[r2SCAN+rVV10] HfO2(-111) (monoclinic phase, bare surface), etch step *HfBr + HBr(g) → *HfBr-Br + H (on 1 O) (HBr splitting its H-Br bond; once the site has reacted with 1 HBr), 1.31 nm² slab cell: zero-point correction to the adsorption energy before reaction = 0.03 eV
[r2SCAN+rVV10] alpha-cristobalite SiO2 (101) surface, single silanol coverage 4.9 /nm², reaction O-MoCl4* + AlMe3 → O-MoMeCl3* + AlMe2Cl (ligand swap with a co-reactant; following O-H* + MoCl5 → O-MoCl4* + HCl; the grafted Mo is bonded to one O of the surface), in-plane supercell area 1.63 nm²: zero-point correction to the adsorption energy before reaction = 0.09 eV, zero-point correction to the reaction energy (from the separated reactants to the separated products) = 0.04 eV
[r2SCAN+rVV10] otherwise H-covered Si(001) with a (2×1) reconstruction, reaction AsH2C(CH3)3(g) → AsHC(CH3)3* + H* (dissociative adsorption) at neighbouring atoms of two dimers in one row (bare Si and bare Si), in-plane supercell area 2.36 nm²: zero-point correction to the adsorption energy before reaction = 0.02 eV, zero-point correction to the reaction energy (from the separated reactants to the product) = 0.02 eV
[r2SCAN+rVV10] otherwise hydrogen-covered 4H-SiC(000-1), reaction SiH4(g) → SiH3* + H* (dissociative adsorption) at two neighbouring top atoms (bare C and bare C), in-plane supercell area 0.98 nm²: zero-point correction to the adsorption energy before reaction = 0.03 eV, zero-point correction to the reaction energy (from the separated reactants to the product) = 0.18 eV
[r2SCAN+rVV10] fluorinated α-Al2O3(0001), with 10.2 F per nm², ligand transfer F* + HCl → Cl* + HF, which hands Cl to a top Al atom (originally bonded to 2 O and 2 F), 1.37 nm² cell (remark: the starting site has a lower form): zero-point correction to the adsorption energy before reaction = 0.08 eV, zero-point correction to the reaction energy (from the separated reactants to the separated products) = 0.04 eV
[r2SCAN+rVV10] AlN(000-1):H, reaction Mg(C5H5)2(g) + H* → MgC5H5* + C5H6(g) (exchange with a surface group; the molecule's C atom bonds to the surface group's H atom, and the rest of the molecule stays on the surface) at a surface N atom, three-quarters of the surface atoms H-terminated, A = 1.00 nm² per cell: zero-point correction to the adsorption energy before reaction = 0.00 eV, zero-point correction to the reaction energy (from the separated reactants to the separated products) = -0.05 eV
[r2SCAN+rVV10] bare Si0.5Ge0.5(100), with buckled dimers (p(2×2)), etch step CCl4(g) → CCl2 (near the surface, with no covalent bond to it) + Cl (on 1 Ge) + Cl (on 1 Si) (CCl4 breaking its C-Cl bond), A_cell = 1.22 nm² (remark: one random arrangement of the alloy): zero-point correction to the adsorption energy before reaction = -0.01 eV, zero-point correction to the reaction energy (from the separated reactants to the product) = -0.04 eV
[r2SCAN+rVV10] clean β-Ga2O3(010), ligand transfer O* + Hacac → O-H* + acac*, which hands acac to a top Ga atom (originally bonded to 3 O), 1.37 nm² slab cell (remark: the surface is metastable, as it has a lower form): zero-point correction to the adsorption energy before reaction = 0.07 eV, zero-point correction to the reaction energy (from the separated reactants to the product) = 0.08 eV
[r2SCAN+rVV10] amorphous Si3N4 with 4.3 NH2 and 4.3 NH per nm², etch step (*N)2(*NH)Si(NH2) + HF(g) → (*N)2(*NH)SiF + NH3(g) (HF replacing NH2, with a neighbouring group of the surface as the proton's relay), at the Si that starts bonded to N at 1.71, N at 1.71, N at 1.81 and N at 1.85 Å, whose 1.71 Å bond breaks, 1.16 nm² cell (remark: one patch of a glass that a learned potential made; one site of one small amorphous model; the surface is metastable, as it has a lower form): zero-point correction to the adsorption energy before reaction = 0.08 eV